Calculated properties

SevenNet-0 (machine-learned potential) gives Li4La3SbO8 (I4mm) a highest zone-centre vibration of the computed cell of 656.2 cm⁻¹.

GFN1-xTB (tight binding) predicts that Si3Ge5 (Amm2, No. 38) has a highest zone-centre vibration of the computed cell of 342.8 cm⁻¹ and an energy of mixing from Si and Ge in the I4/mmm structure of -50.67 meV/atom.

SevenNet-0 (machine-learned potential) gives Cu4Sc2Lu2O4Se3S (I4mm, No. 107) a highest zone-centre vibration of the computed cell of 579.7 cm⁻¹.

DFT-PBEsol gives Sr2ZrTaO6 (Fm-3m) a highest zone-centre vibration of the computed cell of 821.5 cm⁻¹, a Poisson's ratio (Hill average) of 0.301, a longitudinal speed of sound in a polycrystal of 6.588 km/s, a transverse speed of sound in a polycrystal of 3.516 km/s and an elastic Debye temperature of 490.9 K.

rigid-ion Morse (force field) gives SnZrGe2Si4O16 (Cm, No. 8) a highest zone-centre vibration of the computed cell of 979.9 cm⁻¹ and an energy of mixing from SnGeSi2O8 and ZrGeSi2O8 in the Pm structure of -4.494 meV/atom.

PET-OMAD-S (machine-learned potential) predicts that SnZrHf4N8 (Amm2, No. 38) has a highest zone-centre vibration of the computed cell of 726.4 cm⁻¹.

SevenNet-0 (machine-learned potential) gives MoCoCa2O6 (I4/m, No. 87) a highest zone-centre vibration of the computed cell of 740.0 cm⁻¹.

PET-OMat-S (machine-learned potential) gives MgCaBa2N8 (C2, No. 5) a highest zone-centre vibration of the computed cell of 1565 cm⁻¹.

DFT-r2SCAN gives lithium arsenide (Li3As) (Immm, No. 71) a highest zone-centre vibration of the computed cell of 472.4 cm⁻¹.

DFT-r2SCAN predicts that Mg3SiTe (Pm-3m) has a highest zone-centre vibration of the computed cell of 468.4 cm⁻¹.

MACE-MPA-0 (machine-learned potential) gives Nb4Pb2Sr2BaO15 (P3m1, No. 156) a highest zone-centre vibration of the computed cell of 816.8 cm⁻¹.

MACE-MPA-0 (machine-learned potential) gives Zr4Ir4Cu4Al3Ga (P-43m) a highest zone-centre vibration of the computed cell of 275.0 cm⁻¹ and an energy of mixing from ZrIrCuAl and ZrIrCuGa in the F-43m structure of -2.107 meV/atom.